| formula | symmetry | method | bulk modulus [GPa] |
|---|---|---|---|
| SrBeS$_{2}$ | I$\bar{4}$2d | r2SCAN | 60 |
| orthorhombic ZnSiN2 | Pna21 | r²SCAN+rVV10 | 218 |
| Ni$_{5}$Ge$_{4}$Si | P2$_{1}$/c | r2SCAN | 155 |
| LaTiNbO$_{6}$ | P2$_{1}$2$_{1}$2$_{1}$ | r2SCAN | 168 |
| CsSbSe$_{3}$ | Immm | r²SCAN+rVV10 | 13 |
| ZnMnTeO6 | P312 | r2SCAN | 152 |
| LiAgCdSiS$_{4}$ | I$\bar{4}$ | r²SCAN+rVV10 | 54 |
| CrRh2Te4 | C2/m | r2SCAN | 64 |
| CaScHf$_{3}$N$_{5}$ | R3m | r2SCAN | 222 |
| Hf$_{2}$As$_{4}$O$_{13}$ | P2$_{1}$ | r2SCAN | 29 |
| MgGeS$_{2}$ | R$\bar{3}$m | r²SCAN+rVV10 | 76 |
| Ni2SbTe | P-6m2 | r2SCAN | 114 |
| Be$_{2}$W$_{3}$P$_{4}$N$_{12}$ | Cmcm | r²SCAN+rVV10 | 130 |
| Pd$_{3}$Te$_{2}$ | R32 | r2SCAN | 86 |
| Na3Ga3As4O12 | F-43c | r2SCAN | 39 |
| PbSn3Te4 | Pm-3m | r²SCAN+rVV10 | 46 |